Calculated properties

Within r2SCAN+rVV10, monoclinic PtPdTe2Se2 in No. 6 is found to have a calculated band gap of 0.00 eV.